Q: What does rev-vdW-DF2 give for ordered GaTe0.5Se0.5 [P63mc]?
A: The second-order elastic constant C13 is 10.22 GPa, the second-order elastic constant C33 is 33.72 GPa, the second-order elastic constant C44 is 8.31 GPa and the Poisson's ratio ν_H in the Hill approximation is 0.250.

Q: What does MACE-MPA-0 (machine-learned potential) give for Zn2InGaAl2O8 [Pm] (remark: without LO-TO splitting)?
A: The ω_max(Γ) is 645 1/cm.

Task: estimate the rev-vdW-DF2 result for MoSnS2Se2 [P3m1].
Answer: ρ_calc 5.544 g cm⁻³, mean NN distance 2.569 Å, unit-cell parameter a 3.527 Å, unit-cell parameter c 12.14 Å and average nearest-neighbor distance at the 6-coordinate Mo site 2.585 Å

Q: What does SevenNet-l3i5 (machine-learned potential) give for SnSi3O8 [P3] (remark: without LO-TO splitting)?
A: The ω_max(Γ) is 1177 1/cm.

Task: estimate the DFT (PBEsol) result for Ti4AlC2Sn [P-6m2] (+4.5% shear strain between [11-20] and [0001]).
Answer: electronic density of states near the Fermi level (within about 0.2 eV) 0.356 states/eV per atom, total energy per atom referenced to zero strain 9.843 meV/atom and shear component of the stress tensor 4.910 GPa

Q: What does DFT (PBEsol) give for AuCu3 [P-6m2]?
A: The formation energy is 0.08 eV atom⁻¹.
In experiments on AuCu3 (phase not stated), the formation enthalpy is -27.5 kJ/mol (298 K).

Q: What does DFT (r2SCAN) give for rhombohedral potassium niobium oxide?
A: The theoretical band gap is 2.85 eV.

Task: estimate the MACE-MPA-0 (machine-learned potential) result for NbMoNi6 [P-6m2].
Answer: isotropic shear modulus μ (Hill approximation) 89.52 GPa, Young's modulus (Voigt–Reuss–Hill average) 236.1 GPa, second-order elastic constant C11 347.0 GPa, second-order elastic constant C12 159.8 GPa, second-order elastic constant C13 147.0 GPa and second-order elastic constant C33 350.8 GPa